When a (100)-oriented surface of BaSr8Ca4 (I4/m, tetragonal) (22.1 Å thick layer) is calculated with optB88-vdW, the electronic density of states near the Fermi level (within about 0.2 eV) is 1.359 states/eV per atom.

We ran PBEsol+D3(BJ) on the (010) surface of CuBSSe (Cc) (14.4 Å film) and found that its electron affinity is 3.92 eV.

We ran LDA on Rb3TaSe3Te (Cmc2_1, orthorhombic) and found that its conduction-band effective mass is 0.97 m_e.

Experimentally, BaO (Fm-3m) has a band gap of 3.98 eV (NaCl structure, 2 K, direct, at X). We ran B1WC on rock salt BaO (Fm-3m, cubic) and found that its calculated largest spacing between adjacent energy levels near the Fermi level is 3.130 eV and its calculated energy of the lowest unoccupied state relative to the highest occupied state is 3.130 eV.